aluminum nitride AlN, interstitial lithium atom by DD-RSH-CAM (remark: a lower state may be missing; a further charge may be stable; this method missed its lab check) -> q_max (stable charge states) 1 e, lowest stable charge state 0.00 e
a single Cu adatom at a B step (with a triangular microfacet), with Ag in every second site of its edge, of Cu(111) by transition-state theory on PBEsol with r²SCAN+rVV10's prefactor (remark: the same calculation in r2SCAN+rVV10 missed its lab check on barriers; the adatom is metastable, as it's lower once it enters or rearranges the surface; the added element's arrangement is assumed) -> rate constant k(25 °C) per path for descent of the step by hopping 1.9 s⁻¹, rate constant k(100 °C) per path for descent of the step by hopping 520 s⁻¹, rate constant k(250 °C) per path for descent of the step by hopping 320000 s⁻¹, rate constant k(400 °C) per path for descent of the step by hopping 1.1e+07 s⁻¹
Te-substituted 3C-SiC (F-43m) at a doping level of 3.0×10²¹ atoms/cm³ (6.25% of C lattice positions), periodic array of neutral dopants, at the undoped r2SCAN lattice, no spin-orbit coupling by r2SCAN meta-GGA (remark: not checked against measurements) -> shift of the lowest VBM sublevel (doped − undoped) -0.958 eV, VBM spectral weight (lowest split component) 19 %, E_v(doped) − E_v(undoped) for the second-lowest sublevel of the split edge 0.172 eV, spectral weight in the next-to-lowest level arising from valence band edge splitting 77 %
bare amorphous InGaZnO4, Cl atom (bonded to Zr, and to Ga of the surface) of intact adsorbed ZrCl4, coverage 0.86 per nm² by r²SCAN ΔSCF on r²SCAN+rVV10 geometries (remark: not checked against measurements; one small patch, and a learned potential made the glass) -> Cl 2p3/2 core-level shift with respect to Zr-bound Cl in gaseous ZrCl4 -1.34 eV, Cl 2p3/2 initial-state shift vs. Zr-bound Cl in ZrCl4(g) -0.12 eV, final-state term of ΔBE(Cl 2p3/2) vs. gas-phase ZrCl4 (reference Cl bonded to Zr) -1.22 eV
α-cristobalite SiO2(101) surface with a single-silanol density of 4.9 nm⁻², MoO2Cl2 adsorbed on a full inhibitor layer of (dimethylamino)trimethylsilane (bound by SiMe3(NMe2) + H* → SiC3H9* + C2H7N; 2.5 per nm²), 1.63 nm² cell by HSE06-D3(BJ)//r²SCAN+rVV10 (remark: not checked against measurements) -> adsorption energy for molecular (undissociated) adsorption, negative if favourable -0.54 eV
free-standing 2H-WSe2 monolayer with Cl replacing one Se atom and a neighbouring Se atom missing from the same plane by HSE06 hybrid DFT (remark: a lower bound, as the guest's own compounds aren't counted; not checked against measurements) -> ΔE_f, neutral charge state, W-rich, Cl supplied by Cl2 gas 1.90 eV, ΔE_f, neutral charge state, Se-rich, Cl supplied by Cl2 gas 3.84 eV
N dangling bond (backed by three Ga) with O in place of the N near the interface of Al2SiO5 on GaN(0001), 1.2 Å into the GaN from interface 2, the N face, (000-1), of GaN against Al2SiO5 by HSE06 hybrid DFT (remark: one site in one model; this method missed its lab check) -> Fermi contact coupling of 14N at the atom carrying the most spin, charge state +1 36.8 MHz
S located at the Σ5 (001) twist grain boundary of fcc Rh, one solute atom per 0.72 nm² by RPBE (remark: the same calculation in r2SCAN missed its lab check) -> segregation energy at the most stable site, relative to a substitutional site in bulk Rh (negative = favorable segregation) -1.22 eV
amorphous HfO2 with 6.7 OH per nm², reaction O-H* + Ru(EtCp)2 → O-Ru(EtCp)* + EtCpH (Ru(EtCp)2 = bis(ethylcyclopentadienyl)ruthenium) at a full inhibitor layer of butylphosphonic acid (bound by BuPO3H2 + OH* → PC4H10O3* + H2O; 3.3 per nm²), 1.19 nm² cell by ωB97M-V//r²SCAN+rVV10 (remark: not checked against measurements; one patch of a glass that a learned potential made) -> E_TS relative to the separated reactants 2.88 eV, activation energy E_a referenced to the adsorbed state 3.82 eV, transition-state destabilization by the inhibitor (positive if raised), inhibited minus uninhibited surface at their respective best sites 1.97 eV, reaction energy from the separated reactants to the adsorbed products 2.83 eV, reaction energy from the separated reactants to the separated products 2.00 eV
near-interfacial H_i defect in an a-Al2O3/a-InGaZn4O7 stack, 4.5 Å into the amorphous Al2O3 from interface 1, bonded to 1 O at charge +1, bonded to 2 Al at charge -1 by HISS (remark: one site in one model; a metastable level in HSE06; the same calculation in HSE06 missed its lab check) -> 0/-1 CTL referenced to the VBM of amorphous InGaZn4O7 2.46 eV
the aqueous half-reaction [Mn(NH3)4(H2O)2]³⁺ + e⁻ ⇌ [Mn(NH3)4(H2O)2]²⁺ by r²SCAN-D4/SMD//B3LYP-D4 with no outer waters and a literature proton hydration energy (remark: the same calculation in ωB97M-V/SMD missed its lab check; the method's mean absolute error on like measurements is 0.26 V) -> E° vs SHE 0.62 V
GaN (P63mc) with Sn on 1.39% of the Ga sites (6.1×10²⁰ cm⁻³), periodic array of neutral dopants, at the undoped r2SCAN lattice, no spin-orbit coupling by LAK on r²SCAN geometries (remark: not checked against measurements) -> Fermi level relative to the conduction band minimum of the undoped host at the same electron concentration with a jellium background 0.931 eV
aluminum arsenide AlAs, vanadium on the aluminum site, neutral, 2 unpaired electrons, 1e20 defects/cm³ by PBEsol (partly with r²SCAN force constants) + T-matrix and Boltzmann transport (remark: the same calculation in r2SCAN missed its lab check; leaves out scattering by the defect's spin or reorientation) -> lattice thermal conductivity at 300 K with defect scattering from the mass difference only 61.8 W m-1 K-1, lattice thermal conductivity at 300 K with defect scattering from force-constant changes only 48.6 W m-1 K-1
pre-reaction complex of the gas-phase ligand exchange Ta(CH3)3Cl2 + SiH2Cl2 → Ta(CH3)2Cl3 + SiH2ClCH3, singlet by ωB97M-V//ωB97X-D3(BJ) (remark: not checked against measurements) -> ΔH_298 with respect to the isolated reactants -12.8 kJ/mol
diffusion of the Ni vacancy along the coincidence interface of NiAl(110) with bcc Ta(110), matched at 2:3 surface cells, rotated by 0°, Ta strained by 0.1% and 0.1% by DFT (PBEsol) (remark: the same calculation in r2SCAN missed its lab check; an idealized interface) -> activation energy for migration along [001] 1.31 eV
V_O near the a-SiO2/a-InGaZnO4 interface, model 2, 1.8 Å into the amorphous SiO2 from interface 1, total charge 0, reaction: Si-Si + a free H atom → Si• + H-Si, or a bridge of H by HSE06 hybrid DFT (remark: one path at one site in one model; may include a change elsewhere in the stack; not checked against measurements) -> energy of the initial state relative to the neutral site alone and a free H atom 0.19 eV, energy of the transition state relative to the neutral site alone and a free H atom 0.25 eV, energy of the final state relative to the neutral site alone and a free H atom -2.27 eV